DFT results

With transition-state theory on r2SCAN+rVV10 (no better than guessing on published processes), we obtain for the initial uptake of dicarbonyl(methylcyclopentadienyl)(nitrosyl)molybdenum after the inhibitor butanethiol (100 Pa; a full layer wherever it stays) on TiN(100) (bare) versus OH-terminated a-SiO2 at 4.1 per nm² (p_precursor = 10 Pa) (remark: this method missed its lab check on sticking probabilities; first steps on ideal surfaces, not a film's selectivity; one patch of a glass that a learned potential made; the slab has a lower form; this approach missed its lab check on selectivity; uptake on TiN(100) may be too low) a log10 of the uptake rate on TiN(100) over that on SiO2 (150 °C) of -39.4, a log10 of the uptake rate on TiN(100) over that on SiO2 (250 °C) of -32.3 and a log10 of the uptake rate on TiN(100) over that on SiO2 (350 °C) of -27.5.